Simulation summary

## In-site Mg near the a-HfO2/a-In3GaZn2O8 interface, distance to interface 2 = 1.1 Å, in a-In3GaZn2O8, O coordination number 6
HSE06 results
remark: one site in one model; a metastable level; not converged with the cell's size; this method missed its lab check; includes rebonding
ε_vert(0→-1) − E_VBM(a-In3GaZn2O8): 2.70 eV
energy gained by relaxing the defect in charge state -1 from the geometry of charge state 0: 1.68 eV
mass-weighted distortion ΔQ (0/-1): 16.6 amu^½ Å